{"formula": "clean (111) surface of aluminum", "case": "F atom (in F5W; bonded to W; one of 3 alike) of reacted WF6 (split into F5W (on Al) and F (on Al)), surface coverage 0.91 nm⁻²", "xc": "r²SCAN+rVV10", "remark": "other products may be lower", "d(F–W) [Å]": 1.85, "height relative to the topmost heavy atom of the surface before adsorption [Å]": 3.1}
{"formula": "bare α-Al2O3 (0001) substrate", "case": "F atom (bonded to W; one of 4 alike) of intact adsorbed WF6, surface coverage 0.73 nm⁻²", "xc": "r²SCAN+rVV10", "remark": "partly dissociated, with a bond stretched by over 18%; at best metastable, as a reacted form is lower; a bond of the surface opens", "d(F–W) [Å]": 1.85, "height relative to the topmost heavy atom of the surface before adsorption [Å]": 2.7}